Simulation summary

With r2SCAN, we obtain for neutral v_{Si} (site 5 of 6) in Si8CGe7 in Cm, no. 8 (32-atom cell) (remark: doubtful: a label or description may not fit the structure that was computed) an average outward displacement of the defect's nearest neighbors of 0.379 Å.

With LDA, we obtain for Si_{As} (site 2 of 4) in Ga3Al4N3As4 in Imm2, no. 44 (25% Si) (remark: doubtful) an electronic DOS in a window of about ±0.4 eV centered on the Fermi energy of 0.178 states/eV per atom.